Within r2SCAN molecular dynamics, the recoil ejection of H from the surface of initially bare Si(100), with buckled dimers (p(2×2)), then modified (added HBr: 6.8 per nm²) (kick along the outward normal to the H atom, which has 1 H-Si bond to the surface and lies 1.61 Å below the highest atom, 1.18 nm² cell at 0 K, one trajectory after a recoil of 4.032 eV) is found to have a peak pull-back force F_max(H) of 2.96 eV/Å, a displacement of H along the outward surface normal at the maximum restoring force of 1.60 Å, a polar ejection angle θ as the H clears the surface of 10 °, a lateral kinetic energy of the H atom as it clears the surface of 0.01 eV, a kinetic energy in the slab upon escape of the hydrogen atom of 0.10 eV and a max. displacement in the slab as the H gets clear of 0.19 Å.